First-principles data

formula & space group & case & theory & remark & result \\
\hline
amorphous In-Ga-Zn-O (In:Ga:Zn = 3:1:2) & - & In atom (bonded to 6 O; 3.01 Å from the defect) at interstitial H (charge -1; as H on metal; nearest metals In at 1.8 Å, In at 2.0 Å, In at 2.8 Å, In at 3.0 Å and In at 3.4 Å) & LAK on r2SCAN geometries & such values missed their lab check, which had only other elements; a learned potential made the glass; usually not the lowest form at this charge; includes a lasting rearrangement of the glass & quadrupole coupling C_Q of ¹¹⁵In 170 MHz \\
gas-phase reaction MoCl(OH)4 → MoCl(OH)3 + OH & - & - & a collision-limit estimate on CCSD(T)//PBE0-D3(BJ) & not checked against measurements & log10 of an upper bound on the high-pressure rate constant in s⁻¹ (200 °C) -16.1; log10 of an upper bound on the high-pressure rate constant in s⁻¹ (300 °C) -10.2; log10 of an upper bound on the high-pressure rate constant in s⁻¹ (400 °C) -6.0 \\
alpha-quartz SiO2 & - & F at the O position next to Hf at the Si position, in the q = -1 charge state & DFT (r2SCAN) & - & Bader charge of Si (one atom 4.1 Å from the defect's centre) 3.22 e \\
NbNiSi & Pnma & r2SCAN structure, axes b < a < c & r2SCAN + Boltzmann transport with a constant mean free path & this method missed its lab check; the bands' parts of the mean Hall coefficient nearly cancel, so unequal scattering could change even its sign & apparent carrier density from the size of the mean Hall coefficient at 295 K 3.80 ×10²² cm⁻³; Hall mobility at 295 K per nm of mean free path 0.918 cm²/(V s) \\